DFT results

DFT-LDA run on Ca4AsSeSCl (I-4m2), +0.5% uniaxial strain along [100] finished: calculated smallest direct gap = 1.296 eV